GGA-PBEsol gives NaAgSb (P4/nmm) a resistivity of a square wire of width 8 nm at room temperature of 33.5 μΩ·cm. GGA-PBEsol predicts that SrPdN (P42/mmc, tetragonal) has a resistivity of a square wire of width 8 nm at room temperature of 6.2 μΩ·cm. GGA-PBEsol gives MgTiB4 (P6/mmm, hexagonal) a resistivity of a square wire of width 8 nm at room temperature of 19.2 μΩ·cm. GGA-PBEsol gives ordered CaMg0.5Cd0.5 (P4/mmm, tetragonal) a resistivity of a square wire of width 8 nm at room temperature of 22.0 μΩ·cm and a phonon-limited resistivity–density product at room temperature of 38.7 μΩ cm g/cm³. GGA-PBEsol predicts that YCuSi (P-6m2, hexagonal) has a resistivity of a square wire of width 8 nm at room temperature of 27.1 μΩ·cm. GGA-PBEsol predicts that Ta2WOs (P4/mmm) has a resistivity of a square wire of width 8 nm at room temperature of 29.0 μΩ·cm. GGA-PBEsol gives Ba2Bi3 (Immm) a resistivity of a square wire of width 8 nm at room temperature of 46.9 μΩ·cm. GGA-PBEsol predicts that ScAg2Al (Fm-3m, cubic) has a resistivity of a square wire of width 8 nm at room temperature of 28.8 μΩ·cm. GGA-PBEsol predicts that Tc6RuRh (P-6m2) has a resistivity of a square wire of width 8 nm at room temperature of 17.2 μΩ·cm. GGA-PBEsol predicts that Li4PdH4 (I4/mmm, tetragonal) has a resistivity of a square wire of width 8 nm at room temperature of 38.6 μΩ·cm. GGA-PBEsol gives Pt3HgTl2 (P6/mmm, hexagonal) a resistivity of a square wire of width 8 nm at room temperature of 17.1 μΩ·cm. GGA-PBEsol predicts that MgIr4Al3 (Im-3m, cubic) has a resistivity of a square wire of width 8 nm at room temperature of 15.9 μΩ·cm. GGA-PBEsol predicts that YBC (Cmcm, orthorhombic) has a resistivity of a square wire of width 8 nm at room temperature of 39.7 μΩ·cm. GGA-PBEsol predicts that ScRh2In (Fm-3m) has a resistivity of a square wire of width 8 nm at room temperature of 53.2 μΩ·cm. GGA-PBEsol predicts that CsThAu4 (P6/mmm, hexagonal) has a resistivity of a square wire of width 8 nm at room temperature of 21.2 μΩ·cm. GGA-PBEsol predicts that MgMo3N4 (R-3m) has a resistivity of a square wire of width 8 nm at room temperature of 23.6 μΩ·cm. GGA-PBEsol gives Hf2TcAl (Fm-3m, cubic) a resistivity of a square wire of width 8 nm at room temperature of 65.7 μΩ·cm. GGA-PBEsol gives hafnium silicon selenide (P4/nmm, tetragonal) a resistivity of a square wire of width 8 nm at room temperature of 53.9 μΩ·cm. GGA-PBEsol predicts that C15 CaPd2 (Fd-3m) has a resistivity of a square wire of width 8 nm at room temperature of 35.6 μΩ·cm. GGA-PBEsol gives PbTiS2 (R-3m, rhombohedral) a resistivity of a square wire of width 8 nm at room temperature of 35.0 μΩ·cm. GGA-PBEsol predicts that LaCoC2 (Amm2, orthorhombic) has a resistivity of a square wire of width 8 nm at room temperature of 85.0 μΩ·cm. GGA-PBEsol gives BaAuSn3 (I4mm, tetragonal) a resistivity of a square wire of width 8 nm at room temperature of 31.8 μΩ·cm. GGA-PBEsol gives Zr2Rh (I4/mcm) a resistivity of a square wire of width 8 nm at room temperature of 120.0 μΩ·cm. GGA-PBEsol predicts that RbAgCd4As2 (R-3m, rhombohedral) has a resistivity of a square wire of width 8 nm at room temperature of 24.1 μΩ·cm.